Computed values

Task: estimate the DFT (r2SCAN) result for tetragonal AlMg2LiS4 (I-4) (temperature: 300).
Answer: lattice thermal conductivity along c at 300 K by the Boltzmann equation in r2SCAN 16.12 W/(m K)

Task: estimate the DFT (r2SCAN) result for the (001) surface plane of tetragonal PtIr2TaY2Sb3 (I-4m2).
Answer: work function 3.3 eV

Task: estimate the G0W0 from r²SCAN (with r²SCAN's spin-orbit coupling added) result for Ga2Al4O9 (P-3c1).
Answer: calculated least direct gap by G0W0 with spin-orbit coupling 7.87 eV and calculated excess of the least direct gap over the band gap by G0W0 with spin-orbit coupling 0.04 eV

When GaCuSe2 (chalcopyrite, I-42d) is measured, the band gap is 1.64 eV (direct).
Task: estimate the hybrid DFT (HSE06) result for tetragonal GaCuSe2 (P-4m2).
Answer: calculated band gap 0.9 eV

Q: What does DFT (r2SCAN) give for joegoldsteinite (Cr2MnS4)?
A: The energy of formation is -1.1 eV/atom.

Q: What does DFT (r2SCAN) give for rhombohedral Sn5Sb6 (R-3m)?
A: The density is 6.85 g/cm³, the energy above competing phases is 69 meV/atom, the cohesive energy is 2.82 eV/atom and the states at Fermi level is 0.43 per eV per atom.

Task: estimate the r²SCAN+rVV10 result for trigonal AlZnMgBiTe2 (P3m1).
Answer: volume 31 Å³/atom

Q: What does r²SCANh give for MgAl2SiAs4 (Pc)?
A: The electronic permittivity is 8.07, the lowest optical vibration at Γ is 68 cm⁻¹ and the highest vibration at Γ, with the longitudinal shift is 422 cm⁻¹.

Q: What does DFT (r2SCAN) give for tetragonal SnMg2GeP4 (I-4)?
A: The shear modulus is 32 GPa and the Young's modulus is 83 GPa.

Q: What does r²SCAN+rVV10 give for monoclinic NO2F (C2/c)?
A: The volume is 13 Å³/atom.

Task: estimate the DFT (r2SCAN) result for monoclinic Sc3SiSe2 (C2/m).
Answer: energy of formation -1.5 eV/atom

Task: estimate the DFT (r2SCAN) result for orthorhombic Ac3GeSe2 (Immm).
Answer: phonon-limited resistivity at 300 K along the best direction in r2SCAN 26.18 μΩ cm